Calculated properties

the Y-Mn-Co compound YMnCo [Imma] (-1% equibiaxial strain in (001)) was studied in PBEsol, where its cell parameter a equals 5.015 Å, its b lattice parameter equals 5.146 Å, its c-axis lattice parameter equals 6.999 Å, its mass density equals 7.456 g/cm³, its mean nearest-neighbour (NN) spacing equals 2.642 Å and its minimum first-shell coordination distance d_min of Co equals 2.508 Å.
GaAl2In9Te3Se9 [P31m] was studied in PBE+D3(BJ), where its cell parameter a equals 6.994 Å, its c-axis lattice parameter equals 16.91 Å, its mass density equals 5.219 g/cm³, its mean nearest-neighbour (NN) spacing equals 2.655 Å, its minimum first-shell coordination distance d_min of Ga equals 2.629 Å and its longest Ga–X distance (X = first-shell neighbor) equals 2.692 Å.